{"compound": "monoclinic C2GeSi4", "space_group": "Cm, no. 8", "method": "r2SCAN", "length of lattice vector a [angstrom]": 5.857, "lattice constant b [angstrom]": 3.382, "c-axis length [angstrom]": 20.41}
{"compound": "rhombohedral AgGaZn2", "space_group": "R3m, no. 160", "system": "indium on the zinc site (site 1 of 2), 25% In", "method": "r2SCAN", "length of lattice vector a [angstrom]": 2.999, "c-axis length [angstrom]": 26.68, "mean dopant–neighbour distance over the 12 closest atoms [angstrom]": 3.050, "relative change in volume per atom [%]": 9.377}